Simulation summary

Within GGA-PBEsol, hexagonal KYAg10 (P6/mmm, hexagonal) (-1.6% uniaxial strain along [1-100]) is found to have a mean atomic volume of 20 A^3/atom.